Simulation summary

| Compound | Space group | System | Method | Remark | Result | expt. |
|---|---|---|---|---|---|---|
| orthorhombic Al3As2Sb | Imm2, no. 44 | +4.5% biaxial strain in (010), no Poisson relaxation | PET-OMat-S (machine-learned potential) | - | E_strained − E_unstrained 43.03 meV per atom; average in-plane normal stress (+ tensile, − compressive) 5.387 GPa | - |
| tetragonal YNbO4 | I41/a | +1.5% uniaxial strain along [001] | optB86b-vdW | - | computed energy gap 3.90 eV | unstrained YNbO4 (C2/c): optical gap 4.3 eV (luminescence excitation spectrum) |
| trigonal Y3GaAl2N6 | P3m1, no. 156 | - | PBEsol | - | average volume per atom 14.2 Å3/atom | - |
| LaBrI2 | Cmcm | +1.5% biaxial strain in the (010) plane | optB88-vdW | - | average volume per atom 38.5 Å3/atom | - |
| CoPd7 | Fm-3m | - | PBEsol+SOC | doubtful | density of states within about 0.2 eV of the Fermi energy 1.705 states/eV per atom | - |
| TiNiCo5 | P4/mmm | - | PET-OMat-S (machine-learned potential) | - | lowest zone-center optical phonon frequency (negative if imaginary) 108.0 cm-1 | - |
| tetragonal ordered BeS0.5Se0.5 | I-42d, no. 122 | - | PBEsol | - | computed lowest direct bandgap 2.607 eV | - |
| rhombohedral KTaF6 | R-3m, no. 166 | - | SevenNet-l3i5 (machine-learned potential) | without LO-TO splitting | highest-frequency Γ mode without LO–TO splitting 661 cm-1 | - |
| monoclinic Al2SSe2 | Cc, no. 9 | (010) plane strained biaxially by +1% | DD-r2SCANH | - | computed lowest direct bandgap 4.391 eV | - |
| tetragonal Ga2SSe2 | I41md, no. 109 | - | LDA | - | average volume per atom 26.2 Å3/atom | - |
| monoclinic H2HgF4 | C2/m, no. 12 | under 1.5 GPa pressure | r2SCAN+D3(BJ) | - | lowest zone-center optical phonon frequency (negative if imaginary) 93.40 cm-1 | - |
| triclinic ordered MgSn0.75Ge0.25Sb2 | P1, no. 1 | - | PET-OMAD-S (machine-learned potential) | - | bulk elastic modulus 39 GPa | - |
| hexagonal Sr2FeAuP2 | P-6m2, no. 187 | - | PBEsol | not the ground state | computed energy gap 0.00 eV | - |
| MgZrP2 | R-3m | - | PET-OMAD-S (machine-learned potential) | - | bulk elastic modulus 86 GPa | - |
| tetragonal Au2AgSn | P4/mmm, no. 123 | - | r2SCAN | - | formation energy from the elements -0.04 eV atom⁻¹ | - |
| rhombohedral CdHfN2 | R-3m, no. 166 | (0001) plane strained biaxially by -1.6% | PBEsol | without LO-TO splitting | highest-frequency Γ mode without LO–TO splitting 615 cm-1 | - |
| Cd2SiO4 | C2/m | - | HSE06 | - | computed lowest direct bandgap 2.501 eV | - |
| tetragonal Nb4Mo | I4/m, no. 87 | - | r2SCAN | - | density of states within about 0.2 eV of the Fermi energy 1.120 states/eV per atom; ħω_p (directional average) 7.415 eV; intraband plasma frequency ωp (E ∥ ab) 7.031 eV; intraband plasma frequency ωp (E ∥ c) 8.129 eV; directionally averaged resistivity–mean free path product 5.377 10⁻¹⁶ Ω m²; ρλ figure of merit for basal-plane transport 6.082 10⁻¹⁶ Ω m² | - |
| SrSeO4 | I41/a | -1.5% biaxial strain in the (001) plane | PBEsol | - | static dielectric constant 10.0 | - |
| monoclinic NaCd2InSe3S | Cm, no. 8 | - | PET-MAD-S 1.6 (machine-learned potential) | - | average volume per atom 28.6 Å3/atom | - |
| monoclinic Rb2PdSeS | C2/m, no. 12 | - | AM05 | - | average volume per atom 27.8 Å3/atom | - |
| monoclinic MgBeGe2As2P2 | C2, no. 5 | - | optPBE-vdW | - | orientationally averaged effective hole mass (harmonic average) 0.219 m_0; alloy formation enthalpy from the I-4 parent compounds MgBeGe2P4 and MgBeGe2As4 5.638 meV per atom | - |
| tetragonal RuIr2Cu | P4/mmm, no. 123 | - | LDA | - | density of states within about 0.2 eV of the Fermi energy 0.746 states/eV per atom; average Fermi velocity 5.134 10⁵ m/s | - |
| cubic MgHfNiZn | F-43m, no. 216 | - | revTPSS | - | formation energy from the elements -0.23 eV atom⁻¹ | - |
| trigonal Co3Ag2Ru3 | P3m1, no. 156 | - | r2SCAN+rVV10 | not the ground state | average volume per atom 13.4 Å3/atom | - |
| rhombohedral BiGaSeTe2 | R-3m, no. 166 | - | HSE06 | doubtful | computed lowest direct bandgap 0.747 eV | - |
| monoclinic Na2AcYTeS3 | Pm, no. 6 | - | r2SCAN | - | static dielectric constant 13.2 | - |
| orthorhombic ordered Sc0.25In0.5Al0.25N | Pmm2, no. 25 | - | r2SCAN | - | average electron effective mass 0.18 m_0 | - |
| tetragonal ordered Mg0.5Zn0.5S0.5Se0.5 | P-4m2, no. 115 | (001) plane strained biaxially by +3% | r2SCAN+D4 | - | lowest zone-center optical phonon frequency (negative if imaginary) 60.48 cm-1; mean electronic dielectric constant ε∞ 4.918; orientationally averaged refractive index in the long-wavelength limit 2.218; double refraction (ne − no) -0.062 | - |
| monoclinic Al3Tl2P3S3 | Pm, no. 6 | - | PET-OMAD-S+D3(BJ) (machine-learned potential) | without LO-TO splitting | highest-frequency Γ mode without LO–TO splitting 498 cm-1 | - |
| tetragonal BaTl2Te4 | P4/nbm, no. 125 | - | r2SCAN+D3(BJ)-ATM | - | average volume per atom 38.2 Å3/atom | - |
| monoclinic ordered In0.2Al0.8Sb | Cm, no. 8 | - | PBEsol | doubtful | static dielectric constant 14.3 | - |